Computed values

crystal & space group & method & bulk elastic modulus [GPa] \\
\hline
Mg3TeS2 & Cmc21 & DFT-PBEsol & 50 \\
HfTiMoPt & I4/mmm, No. 139 & DFT-PBEsol & 192 \\